First-principles data

Crystal	Case	Theory	Dipole moment [D]
gaseous Ir(allyl)(CO)2	name: (allyl)dicarbonyliridium	ωB97M-V without VV10//ωB97X-D3(BJ)	2.60